First-principles data

crystal  symmetry  functional  formation energy per atom [eV atom⁻¹]
Ba$_2$Ni$_3$O$_5$  #119  r2SCAN  -1.74